The neutral Co_Ta defect in TaIrCoAl (space group P4mm) (calculated in a cell of 32 atoms) was studied in HISS, where its DOS within ~0.4 eV of EF equals 0.285 states/eV per atom.
Within HSE06, Hf5In (space group P4/mmm) is found to have a DOS within ~0.2 eV of EF of 0.728 states/eV per atom.
Sc₃Ag₃Te₂Se₄ (space group C2/m) was studied in HSE06, where its calculated Eg equals 1.29 eV.
Al2Si2S5O (space group Cm) was studied in HSE06, where its calculated Eg equals 2.89 eV.
A free-standing 2D crystal of In₂Al₂S₃Se was studied in LDA (remark: doubtful), where its valence band maximum below the vacuum level equals 6.41 eV.
A (100) surface slab of PtSi (platinum silicide) (approximately 8 Å thick, with Al on the outermost Si sites) was studied in PBEsol, where its work function Φ equals 4.37 eV.
The neutral V_Sb defect (site 2 of 5) in In₅Ga₂As₂Sb₅ (space group R3m) (42-atom supercell, referenced to the pure elements) was studied in PBEsol (remark: doubtful: it relaxed to a cell whose proportions differ from the given one's by over 8%), where its energy of formation equals 2.26 eV.
The neutral Gaᵢ defect in InGa₂Al₃P₆ (space group P4̄m2) (24-atom supercell, referenced to the pure elements) was studied in PET-OMat-S (machine-learned potential), where its energy of formation equals 2.90 eV.